Relaxed structures from a DFT study of C on Te's site in Bi3SbTe6 (R-3m)

They can include metastable forms and reference structures, such as a clean host or a free molecule. Learned potentials proposed many of the starting structures, and made any amorphous part.

A periodic cell (Bi18CSb6Te35, charge +4), relaxed in DD-RSH-CAM with forces of up to 0.11 eV/Å left:
60
Lattice="-4.3691 -2.5225 -10.4233 8.7383 5.045 -10.4233 0 -15.1351 0" pbc="T T T"
Te 4.379 -5.116 -20.744
Sb 4.357 -7.395 -18.951
Bi 4.387 -0.149 -18.892
Te 2.267 -6.318 -17.056
Te 4.386 -2.533 -16.991
Te 2.51 1.445 -16.994
Te 4.355 -10.512 -16.912
C 4.349 2.507 -16.709
Te 0.002 -5.037 -14.276
Te 2.246 -8.858 -14.153
Te 4.366 -5.105 -14.199
Te 6.558 -1.195 -14.153
Te 0.035 -12.671 -14.115
Te 6.515 -8.837 -14.127
Te 2.156 -1.203 -14.119
Bi -2.202 -11.351 -12.509
Sb 4.426 -7.596 -12.541
Bi 0.02 -7.547 -12.52
Bi 2.176 -3.799 -12.508
Bi 6.584 -3.78 -12.52
Sb -0.02 -0.015 -12.482
Bi -2.114 -3.808 -12.448
Bi 2.11 -11.299 -12.346
Bi 4.377 -0.096 -12.344
Bi 6.633 3.828 -12.256
Te 0.065 -10.128 -10.464
Te 4.372 -2.451 -10.465
Te 8.676 5.007 -10.469
Te -2.187 -13.865 -10.385
Te 4.355 -10.068 -10.364
Te -2.156 -6.375 -10.416
Te 6.511 -6.249 -10.415
Te 0.006 -2.53 -10.382
Te 6.567 1.236 -10.362
Te 2.129 -6.264 -10.32
Te 2.201 1.27 -10.283
Bi 6.435 -8.743 -8.467
Sb 0.143 -5.142 -8.53
Sb 4.204 2.425 -8.505
Bi -2.039 -1.178 -8.412
Bi -0.044 -12.589 -8.288
Bi 2.189 -8.863 -8.271
Bi -2.187 -8.813 -8.256
Bi 4.384 -5.058 -8.258
Bi 2.185 -1.315 -8.288
Bi 6.528 -1.245 -8.271
Te -2.284 -11.386 -6.62
Te 2.239 -11.425 -6.617
Te 0.035 -7.49 -6.633
Te 4.369 -7.546 -6.565
Te 2.106 -3.858 -6.621
Te 0.004 0.002 -6.569
Te 4.336 0.083 -6.619
Te -2.555 -3.589 -6.49
Te 0.011 -10.098 -3.849
Te 2.134 -6.281 -3.775
Te 2.248 -13.835 -3.714
Te -0.027 -2.557 -3.705
Sb 0.006 -4.986 -2.118
Bi 0.015 -12.542 -2.023

A periodic cell (Bi18CSb6Te35, charge +3, net moment 1 μB), relaxed in DD-RSH-CAM:
60
Lattice="-4.3691 -2.5225 -10.4233 8.7383 5.045 -10.4233 0 -15.1351 0" pbc="T T T"
Te 4.379 -5.045 -20.788
Sb 4.353 -7.269 -18.998
Bi 4.428 -0.018 -18.881
Te 2.255 -6.261 -17.147
Te 2.282 -13.776 -17.012
Te 4.379 -2.465 -17.04
Te 4.271 -12.251 -15.507
Te 4.399 -5.066 -14.262
Te 0.022 -5.004 -14.256
Te 0.052 -12.649 -14.229
Te 2.328 -8.862 -14.214
Te 6.446 -8.808 -14.204
Te 2.158 -1.125 -14.203
Te 6.578 -1.106 -14.249
C 4.253 -12.573 -13.46
Sb -0.038 -15.109 -12.583
Bi 2.303 -11.449 -12.555
Bi 2.285 -3.774 -12.56
Bi 6.559 -3.692 -12.56
Bi 6.326 -11.422 -12.523
Bi -2.146 -11.31 -12.497
Bi 0.079 -7.572 -12.527
Sb 4.411 -7.508 -12.519
Bi -2.192 -3.787 -12.52
Bi 4.37 0.297 -12.535
Te 8.651 -10.128 -10.551
Te -2.189 -13.837 -10.491
Te -2.147 -6.314 -10.459
Te 2.214 -6.276 -10.462
Te 6.529 -6.228 -10.512
Te 0.044 -10.046 -10.43
Te -0.008 -2.503 -10.414
Te 4.339 -2.428 -10.432
Te 6.555 1.297 -10.407
Te 2.27 -13.793 -10.266
Te 4.405 -10.004 -10.319
Bi 6.412 -8.806 -8.567
Bi -2.032 -1.362 -8.627
Sb 4.204 -12.7 -8.385
Bi -0.093 -12.581 -8.358
Bi -2.144 -8.741 -8.356
Sb 0.074 -5.118 -8.45
Bi 4.363 -4.983 -8.422
Bi 2.14 -8.785 -8.305
Bi 2.194 -1.305 -8.313
Bi 6.508 -1.176 -8.343
Te -2.036 -3.825 -6.791
Te -0.105 -15.154 -6.68
Te 2.166 -11.376 -6.65
Te -2.3 -11.318 -6.692
Te 4.389 -7.52 -6.657
Te 2.138 -3.833 -6.654
Te 0.01 -7.456 -6.597
Te 4.324 0.082 -6.602
Te 2.242 -13.805 -3.778
Te 0.015 -10.044 -3.824
Te 2.155 -6.244 -3.804
Te -0.063 -2.541 -3.825
Sb 0.005 -4.925 -2.2
Bi -0.032 -12.572 -2.042

A periodic cell (Bi18CSb6Te35, charge +2), relaxed in DD-RSH-CAM:
60
Lattice="-4.3691 -2.5225 -10.4233 8.7383 5.045 -10.4233 0 -15.1351 0" pbc="T T T"
Te 4.37 -5.045 -20.792
Sb 4.342 -7.27 -19.001
Bi 4.445 -0.04 -18.887
Te 2.232 -6.263 -17.171
Te 2.377 -13.739 -17.01
Te 4.356 -2.477 -17.025
Te 4.175 -12.025 -15.583
Te 4.397 -5.074 -14.27
Te 0.031 -5.009 -14.271
Te 6.587 -1.115 -14.282
Te 0.08 -12.646 -14.19
Te 2.34 -8.906 -14.211
Te 6.46 -8.82 -14.224
Te 2.162 -1.122 -14.234
C 4.246 -12.528 -13.518
Sb -0.029 -15.115 -12.586
Bi 6.297 -11.437 -12.578
Bi 2.294 -3.762 -12.567
Bi 6.556 -3.694 -12.57
Bi 4.393 0.381 -12.642
Bi 2.375 -11.466 -12.527
Bi -2.131 -11.312 -12.477
Bi 0.109 -7.556 -12.533
Sb 4.384 -7.509 -12.513
Bi -2.187 -3.797 -12.519
Te 8.668 4.996 -10.553
Te -2.181 -13.847 -10.487
Te -2.136 -6.335 -10.493
Te 2.235 -6.293 -10.526
Te 6.532 -6.232 -10.53
Te 0.007 -10.047 -10.382
Te -0.014 -2.524 -10.4
Te 4.327 -2.433 -10.436
Te 6.547 1.303 -10.418
Te 4.413 -10.001 -10.302
Te 2.281 -13.809 -10.244
Bi 6.438 -8.796 -8.557
Bi -2.043 -1.385 -8.614
Bi 4.349 -4.972 -8.462
Sb 4.189 -12.688 -8.389
Bi -0.093 -12.583 -8.38
Bi -2.137 -8.754 -8.359
Sb 0.044 -5.123 -8.392
Bi 6.496 -1.162 -8.356
Bi 2.136 -8.78 -8.306
Bi 2.182 -1.31 -8.31
Te -2.028 -3.847 -6.798
Te -0.104 -15.169 -6.673
Te 2.157 -11.363 -6.651
Te -2.314 -11.318 -6.693
Te 4.393 -7.523 -6.675
Te 0.003 -7.483 -6.562
Te 2.145 -3.844 -6.645
Te 4.318 0.076 -6.605
Te 2.249 -13.811 -3.774
Te 0.021 -10.05 -3.809
Te 2.161 -6.253 -3.805
Te -0.056 -2.55 -3.837
Sb 0.017 -4.933 -2.209
Bi -0.045 -12.6 -2.041

A periodic cell (Bi18CSb6Te35, charge +1, net moment 1 μB), relaxed in DD-RSH-CAM with forces of up to 0.11 eV/Å left:
60
Lattice="-4.3691 -2.5225 -10.4233 8.7383 5.045 -10.4233 0 -15.1351 0" pbc="T T T"
Te 4.373 -5.054 -20.797
Sb 4.356 -7.28 -19.009
Bi 4.389 -0.037 -18.89
Te 2.229 -6.273 -17.177
Te 2.176 -13.861 -17.133
Te 4.349 -2.481 -17.024
Te 4.263 -11.941 -15.546
Te 4.394 -5.074 -14.274
Te 0.023 -5.016 -14.271
Te 6.588 -1.124 -14.265
Te 0.093 -12.655 -14.189
Te 2.342 -8.9 -14.206
Te 6.452 -8.832 -14.219
Te 2.149 -1.125 -14.233
C 4.302 -12.484 -13.481
Bi 2.288 -3.752 -12.577
Bi 6.557 -3.715 -12.553
Bi 4.378 0.407 -12.648
Sb 0.026 -15.081 -12.498
Bi 2.402 -11.477 -12.513
Bi 6.301 -11.425 -12.541
Bi -2.114 -11.325 -12.495
Bi 0.111 -7.556 -12.538
Sb 4.377 -7.503 -12.506
Bi -2.197 -3.773 -12.539
Te -2.184 -13.847 -10.487
Te 8.687 -10.117 -10.51
Te -2.152 -6.33 -10.479
Te 2.219 -6.286 -10.53
Te 6.535 -6.243 -10.519
Te 2.184 -13.869 -10.373
Te 0.006 -10.048 -10.389
Te -0.035 -2.53 -10.387
Te 4.331 -2.44 -10.446
Te 6.54 1.286 -10.424
Te 4.42 -9.993 -10.299
Bi -2.039 -1.373 -8.576
Bi 6.437 -8.85 -8.495
Bi 4.347 -4.977 -8.477
Bi -0.044 -12.599 -8.422
Bi -2.138 -8.752 -8.373
Sb 0.016 -5.109 -8.376
Bi 6.502 -1.174 -8.353
Sb 4.308 -12.642 -8.344
Bi 2.136 -8.778 -8.306
Bi 2.191 -1.269 -8.347
Te -2.071 -3.831 -6.773
Te -0.06 -15.152 -6.662
Te 2.197 -11.363 -6.667
Te -2.298 -11.328 -6.716
Te 4.375 -7.526 -6.661
Te 2.14 -3.824 -6.668
Te -0.005 -7.488 -6.564
Te 4.338 0.092 -6.613
Te 2.242 -13.813 -3.77
Te 0.017 -10.052 -3.813
Te 2.159 -6.256 -3.814
Te -0.069 -2.554 -3.827
Sb 0.021 -4.939 -2.204
Bi -0.041 -12.61 -2.069

A periodic cell (Bi18CSb6Te35), relaxed in DD-RSH-CAM:
60
Lattice="-4.3691 -2.5225 -10.4233 8.7383 5.045 -10.4233 0 -15.1351 0" pbc="T T T"
Sb 4.388 -7.298 -19.027
Bi 4.327 -0.073 -18.955
Te 2.248 -6.281 -17.201
Te 4.365 -2.524 -17.064
Te 2.084 1.108 -17.121
Te 4.364 -11.329 -15.792
Te 6.596 -1.179 -14.27
Te 0.108 -12.652 -14.174
Te 2.304 -8.815 -14.237
Te 6.486 -8.797 -14.215
Te 4.332 -5.064 -14.172
Te -0.005 -5.01 -14.206
Te 2.142 -1.155 -14.244
C 4.381 -12.331 -13.807
Bi 4.382 0.551 -12.939
Bi 2.501 -11.412 -12.633
Bi 6.31 -11.392 -12.617
Sb 0.051 -15.061 -12.462
Bi 0.075 -7.558 -12.539
Sb 4.397 -7.502 -12.466
Bi 6.535 -3.769 -12.465
Bi -2.225 -3.737 -12.463
Bi 2.205 -3.717 -12.466
Bi -2.099 -11.368 -12.441
Te -2.176 -13.889 -10.455
Te -2.18 -6.344 -10.457
Te 2.198 -6.298 -10.498
Te 6.539 -6.285 -10.486
Te 2.18 1.242 -10.486
Te 6.516 1.255 -10.481
Te -4.349 -10.107 -10.382
Te 0.054 -10.095 -10.417
Te 8.684 -10.11 -10.417
Te 4.334 -2.458 -10.439
Te 4.509 -9.999 -10.266
Te -0.165 -2.489 -10.292
Bi -0.012 -12.647 -8.475
Bi 4.363 -4.978 -8.494
Bi -2.103 -8.779 -8.378
Sb 0.011 -5.08 -8.432
Bi 2.138 -1.262 -8.374
Bi 6.494 -1.183 -8.368
Sb 4.313 2.491 -8.414
Bi 2.198 -8.824 -8.332
Bi 6.547 -8.946 -8.171
Bi -2.258 -1.429 -8.182
Te -2.266 -11.367 -6.746
Te 2.218 -11.402 -6.698
Te -2.103 -3.959 -6.711
Te 2.138 -3.818 -6.705
Te 4.329 0.072 -6.651
Te 0.031 -7.503 -6.615
Te 4.353 -7.542 -6.598
Te -0.024 -0.023 -6.604
Te 2.23 -13.832 -3.756
Te 0.01 -10.077 -3.769
Te 2.145 -6.286 -3.8
Te -0.053 -2.551 -3.829
Sb 0 -4.953 -2.219
Bi -0.014 -12.605 -2.055

A periodic cell (Bi18CSb6Te35, charge -1, net moment 1 μB), relaxed in DD-RSH-CAM:
60
Lattice="-4.3691 -2.5225 -10.4233 8.7383 5.045 -10.4233 0 -15.1351 0" pbc="T T T"
Sb 4.363 -7.567 -18.821
Bi 4.363 -0.027 -18.824
Te 4.391 -10.028 -17.125
Te 2.23 -6.35 -17.087
Te 2.135 1.229 -17.146
Te 4.372 -2.529 -17.039
Te 0.062 -12.706 -14.199
Te 2.299 -8.847 -14.215
Te 6.455 -8.843 -14.201
Te 4.372 -5.096 -14.19
Te 0.016 -5.047 -14.237
Te 2.142 -1.162 -14.203
Te 6.597 -1.157 -14.219
C 4.374 2.523 -13.261
Bi 2.456 -11.508 -12.552
Bi 4.374 0.313 -12.556
Bi -2.14 -11.36 -12.471
Bi 0.065 -7.58 -12.494
Sb 4.391 -7.561 -12.491
Bi -2.194 -3.809 -12.476
Bi 2.201 -3.741 -12.471
Bi 6.578 -3.725 -12.496
Sb 0.01 0.002 -12.496
Bi 6.291 3.627 -12.539
Te -2.165 -6.325 -10.454
Te 6.55 -6.282 -10.454
Te -2.207 -13.867 -10.44
Te 0.006 -10.109 -10.408
Te 4.371 -10.06 -10.38
Te 2.181 -6.29 -10.443
Te -0.002 -2.549 -10.436
Te 4.36 -2.51 -10.408
Te 2.152 1.239 -10.367
Te 6.584 1.243 -10.376
Te 8.724 5.034 -10.425
Bi -0.021 -12.647 -8.376
Bi -2.178 -8.857 -8.415
Bi 2.181 -8.822 -8.368
Bi 6.529 -8.822 -8.399
Sb -0.002 -5.052 -8.398
Bi 4.351 -5.027 -8.419
Bi -2.218 -1.284 -8.436
Bi 2.146 -1.269 -8.374
Bi 6.562 -1.273 -8.366
Sb 4.342 2.505 -8.393
Te -2.251 -11.38 -6.664
Te 2.228 -11.38 -6.67
Te -0.012 -7.51 -6.663
Te -2.119 -3.8 -6.702
Te 2.13 -3.833 -6.666
Te 4.37 0.048 -6.673
Te 4.364 -7.563 -6.616
Te -0.028 -0.018 -6.605
Te 0.009 -10.082 -3.814
Te 2.146 -6.279 -3.768
Te -0.055 -2.605 -3.777
Te 2.228 1.286 -3.754
Bi -0.028 -12.612 -2.055
Sb 0.019 -5.034 -2.07
Te 0.014 -7.582 -0.019

A periodic cell (Bi18CSb6Te35, charge -2), relaxed in DD-RSH-CAM:
60
Lattice="-4.3691 -2.5225 -10.4233 8.7383 5.045 -10.4233 0 -15.1351 0" pbc="T T T"
Sb 4.361 -7.575 -18.8
Bi 4.355 -0.032 -18.828
Te 4.388 -10.033 -17.111
Te 2.229 -6.351 -17.074
Te 2.13 1.227 -17.139
Te 4.379 -2.524 -17.04
Te 0.054 -12.726 -14.2
Te 2.315 -8.823 -14.228
Te 6.441 -8.816 -14.2
Te 4.374 -5.067 -14.177
Te 0.017 -5.049 -14.22
Te 2.119 -1.159 -14.203
Te 6.624 -1.153 -14.23
C 4.39 2.534 -13.505
Bi 2.586 -11.57 -12.638
Bi 4.383 0.458 -12.639
Bi 6.185 3.568 -12.608
Bi -2.119 -11.371 -12.469
Bi 0.081 -7.586 -12.491
Sb 4.389 -7.55 -12.497
Bi -2.217 -3.819 -12.472
Bi 2.2 -3.715 -12.468
Bi 6.581 -3.706 -12.493
Sb 0.001 -0.003 -12.499
Te -2.215 -13.872 -10.434
Te -4.351 -10.107 -10.431
Te 0.022 -10.115 -10.407
Te 4.357 -10.047 -10.369
Te -2.16 -6.327 -10.444
Te 2.18 -6.285 -10.43
Te 6.549 -6.277 -10.444
Te -0.012 -2.552 -10.431
Te 4.361 -2.492 -10.409
Te 2.133 1.229 -10.354
Te 6.588 1.227 -10.366
Te 8.704 5.023 -10.433
Bi -0.014 -12.649 -8.386
Bi -2.16 -8.871 -8.422
Bi 2.189 -8.814 -8.376
Bi 6.519 -8.827 -8.404
Sb -0.011 -5.049 -8.376
Bi 4.347 -5.005 -8.424
Bi -2.237 -1.294 -8.444
Bi 2.147 -1.258 -8.385
Bi 6.572 -1.269 -8.375
Sb 4.34 2.506 -8.392
Te -2.25 -11.375 -6.658
Te 2.223 -11.381 -6.672
Te -0.013 -7.509 -6.651
Te -2.126 -3.798 -6.686
Te 2.134 -3.832 -6.66
Te 4.367 0.046 -6.675
Te 4.372 -7.559 -6.615
Te -0.039 -0.022 -6.614
Te 0.007 -10.079 -3.796
Te 2.171 -6.291 -3.755
Te -0.042 -2.63 -3.776
Te 2.201 -13.863 -3.749
Sb 0.026 -5.04 -2.074
Bi -0.048 -12.626 -2.049

A periodic cell (Bi18CSb6Te35, net moment 2 μB), relaxed in DD-RSH-CAM:
60
Lattice="-4.3691 -2.5225 -10.4233 8.7383 5.045 -10.4233 0 -15.1351 0" pbc="T T T"
Te 4.374 -5.093 -20.79
Sb 4.363 -7.359 -19.004
Bi 4.386 -0.04 -18.9
Te 2.24 -6.298 -17.181
Te 2.206 -13.833 -17.143
Te 4.354 -2.492 -17.031
Te 4.273 -11.848 -15.566
Te 0.019 -5.015 -14.261
Te 6.586 -1.135 -14.279
Te 0.112 -12.649 -14.167
Te 2.337 -8.894 -14.205
Te 6.437 -8.845 -14.223
Te 4.348 -5.066 -14.226
Te 2.151 -1.128 -14.243
C 4.33 -12.466 -13.505
Bi 4.385 0.429 -12.685
Sb 0.035 -15.082 -12.499
Bi 2.462 -11.44 -12.461
Bi 6.302 -11.43 -12.532
Bi -2.107 -11.341 -12.486
Bi 0.102 -7.557 -12.544
Sb 4.369 -7.504 -12.506
Bi -2.186 -3.771 -12.525
Bi 2.206 -3.693 -12.49
Bi 6.534 -3.723 -12.545
Te -2.186 -13.87 -10.489
Te -2.157 -6.338 -10.49
Te 2.212 -6.291 -10.521
Te 6.549 -6.25 -10.516
Te 4.342 -2.439 -10.455
Te 8.696 5.015 -10.5
Te 2.183 -13.868 -10.384
Te 0.01 -10.066 -10.4
Te -0.087 -2.497 -10.382
Te 6.544 1.267 -10.435
Te 4.454 -9.999 -10.309
Bi 4.356 -4.984 -8.482
Bi -0.044 -12.61 -8.421
Sb 4.336 -12.618 -8.369
Bi -2.138 -8.779 -8.378
Bi 6.6 -8.799 -8.429
Sb -0.004 -5.072 -8.427
Bi -2.263 -1.306 -8.431
Bi 2.139 -1.273 -8.363
Bi 6.507 -1.193 -8.351
Bi 2.183 -8.782 -8.331
Te -2.093 -3.824 -6.779
Te -0.086 -15.16 -6.661
Te 2.217 -11.371 -6.686
Te -2.296 -11.344 -6.715
Te 4.419 -7.529 -6.672
Te 2.129 -3.83 -6.696
Te 0.008 -7.481 -6.609
Te 4.331 0.092 -6.64
Te 2.242 -13.82 -3.779
Te 0.013 -10.065 -3.817
Te 2.162 -6.275 -3.819
Te -0.067 -2.576 -3.815
Sb 0.02 -4.971 -2.207
Bi -0.033 -12.606 -2.096

A periodic cell (Bi18CSb6Te35), relaxed in DD-RSH-CAM with forces of up to 0.15 eV/Å left:
60
Lattice="-4.3691 -2.5225 -10.4233 8.7383 5.045 -10.4233 0 -15.1351 0" pbc="T T T"
Te 4.368 -5.063 -20.792
Sb 4.363 -7.299 -19.009
Bi 4.359 -0.038 -18.908
Te 2.217 -6.286 -17.184
Te 2.113 1.213 -17.148
Te 4.342 -2.491 -17.036
Te 4.369 -11.644 -15.613
Te 0.009 -5.03 -14.25
Te 6.591 -1.152 -14.269
Te 0.106 -12.657 -14.166
Te 2.353 -8.895 -14.232
Te 6.465 -8.846 -14.214
Te 4.377 -5.079 -14.248
Te 2.128 -1.137 -14.234
C 4.359 -12.404 -13.59
Bi 4.378 0.488 -12.759
Bi 2.262 -3.735 -12.563
Bi 2.478 -11.463 -12.546
Bi 6.31 -11.405 -12.532
Bi -2.103 -11.335 -12.48
Bi 0.116 -7.564 -12.547
Sb 4.38 -7.515 -12.498
Bi -2.209 -3.752 -12.535
Bi 6.555 -3.738 -12.519
Sb 0.048 -15.064 -12.447
Te -2.187 -13.852 -10.465
Te 8.697 -10.101 -10.455
Te -2.164 -6.336 -10.468
Te 2.2 -6.293 -10.53
Te 6.534 -6.265 -10.498
Te 4.323 -2.445 -10.452
Te 2.123 1.214 -10.471
Te 0.015 -10.067 -10.391
Te 6.534 1.258 -10.447
Te 4.462 -9.996 -10.273
Te -0.096 -2.532 -10.343
Bi -0.025 -12.616 -8.45
Bi 4.344 -4.979 -8.497
Bi -2.058 -1.378 -8.473
Bi 6.488 -8.884 -8.387
Bi -2.133 -8.758 -8.382
Sb -0.014 -5.098 -8.382
Bi 2.18 -1.26 -8.35
Bi 6.496 -1.181 -8.357
Bi 2.152 -8.79 -8.31
Sb 4.341 2.498 -8.329
Te 2.213 -11.373 -6.67
Te -2.287 -11.345 -6.73
Te -2.116 -3.838 -6.74
Te 2.135 -3.827 -6.686
Te -0.021 -15.141 -6.626
Te -0.005 -7.498 -6.58
Te 4.361 -7.526 -6.647
Te 4.336 0.074 -6.613
Te 2.188 -13.838 -3.796
Te 0.016 -10.062 -3.794
Te 2.155 -6.268 -3.816
Te -0.073 -2.555 -3.822
Sb 0.012 -4.947 -2.215
Bi -0.042 -12.619 -2.089

A periodic cell (Bi18CSb6Te35, charge +2, net moment 2 μB), relaxed in DD-RSH-CAM with forces of up to 0.18 eV/Å left:
60
Lattice="-4.3691 -2.5225 -10.4233 8.7383 5.045 -10.4233 0 -15.1351 0" pbc="T T T"
Te 4.381 -5.05 -20.8
Sb 4.369 -7.277 -19.015
Bi 4.374 -0.017 -18.885
Te 2.111 -13.893 -17.163
Te 2.255 -6.273 -17.157
Te 4.369 -2.473 -17.039
Te 4.373 -12.146 -15.458
Te 4.398 -5.063 -14.271
Te 0.018 -5.01 -14.263
Te 0.07 -12.66 -14.234
Te 2.329 -8.86 -14.207
Te 6.432 -8.814 -14.191
Te 2.148 -1.13 -14.221
Te 6.582 -1.115 -14.248
C 4.334 -12.522 -13.403
Bi 2.283 -3.757 -12.576
Bi 6.564 -3.709 -12.553
Bi 4.359 0.331 -12.554
Sb 0.01 -15.085 -12.523
Bi 2.346 -11.476 -12.543
Bi 6.329 -11.42 -12.478
Bi -2.12 -11.321 -12.514
Bi 0.074 -7.567 -12.527
Sb 4.406 -7.502 -12.522
Bi -2.199 -3.768 -12.548
Te -2.19 -13.834 -10.5
Te 8.685 -10.101 -10.506
Te -2.157 -6.312 -10.471
Te 2.189 -6.26 -10.457
Te 6.533 -6.236 -10.51
Te 2.167 -13.862 -10.404
Te 0.039 -10.047 -10.433
Te -0.023 -2.512 -10.413
Te 4.342 -2.435 -10.446
Te 6.547 1.278 -10.415
Te 4.39 -9.998 -10.331
Bi -2.022 -1.351 -8.606
Bi 6.403 -8.87 -8.538
Bi -0.046 -12.59 -8.396
Bi -2.142 -8.737 -8.382
Sb 0.053 -5.101 -8.436
Bi 4.365 -4.988 -8.442
Bi 2.203 -1.269 -8.355
Sb 4.293 2.474 -8.362
Bi 2.136 -8.778 -8.306
Bi 6.512 -1.189 -8.34
Te -2.086 -3.802 -6.763
Te -0.059 -15.136 -6.673
Te 2.198 -11.371 -6.664
Te -2.281 -11.322 -6.725
Te 4.378 -7.528 -6.651
Te 2.137 -3.815 -6.68
Te 0 -7.457 -6.602
Te 4.339 0.094 -6.615
Te 2.23 -13.808 -3.788
Te 0.015 -10.042 -3.828
Te 2.159 -6.246 -3.821
Te -0.074 -2.543 -3.823
Sb 0.016 -4.932 -2.211
Bi -0.024 -12.581 -2.068

A periodic cell (Bi18CSb6Te35, charge +4), relaxed in DD-RSH-CAM with forces of up to 0.15 eV/Å left:
60
Lattice="-4.3691 -2.5225 -10.4233 8.7383 5.045 -10.4233 0 -15.1351 0" pbc="T T T"
Te 4.373 -5.139 -20.747
Sb 4.364 -7.455 -18.923
Bi 4.375 -0.156 -18.894
Te 2.262 -6.342 -17.06
Te 4.355 -10.506 -16.964
Te 4.352 -2.537 -16.964
Te 2.448 1.406 -17.036
C 4.345 2.5 -16.699
Te -0.01 -5.037 -14.312
Te 4.368 -5.119 -14.22
Te 0.016 -12.67 -14.093
Te 2.239 -8.839 -14.136
Te 6.49 -8.831 -14.115
Te 2.145 -1.221 -14.097
Te 6.569 -1.212 -14.137
Bi -2.235 -11.34 -12.547
Sb 4.408 -7.58 -12.502
Bi 0.008 -7.516 -12.538
Bi -2.104 -3.773 -12.486
Bi 2.168 -3.835 -12.546
Bi 6.604 -3.806 -12.54
Bi 2.011 -11.255 -12.27
Bi 4.363 -0.201 -12.271
Sb 0.061 0.032 -12.346
Bi 6.688 3.863 -12.248
Te 0.016 -10.098 -10.467
Te 4.373 -2.508 -10.469
Te 8.679 5.01 -10.467
Te -2.181 -13.871 -10.399
Te 4.351 -10.048 -10.358
Te -2.167 -6.363 -10.418
Te 6.516 -6.265 -10.416
Te 0.005 -2.522 -10.396
Te 6.582 1.221 -10.359
Te 2.19 1.261 -10.371
Te 2.104 -6.259 -10.323
Bi 6.424 -8.752 -8.466
Sb 0.089 -5.102 -8.497
Bi -2.013 -1.163 -8.438
Sb 4.377 2.527 -8.381
Bi 0.017 -12.601 -8.317
Bi 2.179 -8.847 -8.275
Bi 2.204 -1.256 -8.316
Bi 6.536 -1.262 -8.276
Bi -2.246 -8.791 -8.231
Bi 4.371 -5.119 -8.232
Te -2.249 -11.398 -6.654
Te 2.11 -3.822 -6.652
Te 2.277 -11.411 -6.617
Te 0.012 -7.482 -6.638
Te 0.014 0.008 -6.592
Te 4.366 0.109 -6.62
Te 4.349 -7.576 -6.534
Te -2.544 -3.598 -6.548
Te 0.005 -10.108 -3.886
Te 2.124 -6.272 -3.8
Te -0.036 -2.576 -3.695
Te 2.271 1.312 -3.704
Bi 0.051 -12.55 -2.062
Sb 0.01 -5.006 -2.086
